First-principles data

formula; space group; theory; mean linear thermal expansion coefficient at 300 K within the full quasi-harmonic approximation (r2SCAN) [ppm/°C]; r²SCAN fraction of the positive part of CTE(300 K) compensated by modes with γi < 0 [%]
Zr2Ru5SiB2; P4/mbm; r²SCAN; 7.4; 0.00
Heusler Ru2MnSi; -; r²SCAN; 7.8; 0.00
AlF3; Cmcm; r²SCAN; 11.0; 2
Ti2SiN; P6_3/mmc; r²SCAN; 8.8; 0.00
Nb5Pd4P4; I4/m; r²SCAN; 9.4; 0.00